Simulation summary

Pb3S2Te (space group C2/c, #15) was studied in AM05 (remark: doubtful: it includes the strain energy of another functional's geometry), where its formation enthalpy equals -0.5 eV per atom. AlGa3Sn4Te4 (space group Pm, #6) was studied in DFT-LDA (remark: doubtful: it includes the strain energy of another functional's geometry), where its formation enthalpy equals -0.2 eV per atom. Ta3Si5Ge (space group C2, #5) was studied in GGA-PBEsol, where its formation enthalpy equals -0.5 eV per atom. Within r²SCAN, Sr2Ni3O8 (space group C2/m) is found to have a formation enthalpy of -1.6 eV per atom. Within r²SCAN, MnNiSi (space group P6_3/mmc, #194) (remark: doubtful) is found to have a formation enthalpy of -0.5 eV per atom. Mg2Sc6O (space group Fm-3m, #225) was studied in MACE-MPA-0 (machine-learned potential), where its formation enthalpy equals -0.7 eV per atom. C16H12Te2 (space group P2_1, #4) was studied in r2SCAN+D3(BJ), where its formation enthalpy equals 0.0 eV per atom. Within GGA-PBEsol, Fe2BC3 (space group Fmm2) is found to have a formation enthalpy of 0.3 eV per atom. TiV2NbO8 (space group C222, #21) was studied in AM05 (remark: doubtful: it includes the strain energy of another functional's geometry), where its formation enthalpy equals -2.7 eV per atom. Within GGA-PBEsol, HfMn2P2 (space group I4/mmm, #139) is found to have a formation enthalpy of -0.9 eV per atom. TiRhCoIn (space group I-4m2) was studied in GGA-PBEsol, where its formation enthalpy equals -0.5 eV per atom. Within MACE-MPA-0 (machine-learned potential), MgLaZn2In (space group C2, #5) is found to have a formation enthalpy of -0.4 eV per atom. Within AM05, Y4AuZn (space group P4/mmm) (remark: doubtful: it includes the strain energy of another functional's geometry) is found to have a formation enthalpy of -0.4 eV per atom. TaMoO5 (space group Pmma) was studied in HSE (remark: doubtful: it includes the strain energy of another functional's geometry), where its formation enthalpy equals -2.3 eV per atom. Within HSE, CoAu2Cu3Sn6 (space group P3m1, #156) (remark: doubtful: it includes the strain energy of another functional's geometry) is found to have a formation enthalpy of 0.0 eV per atom. Within GGA-PBEsol, TaZrW2C3 (space group R3m, #160) is found to have a formation enthalpy of -0.3 eV per atom.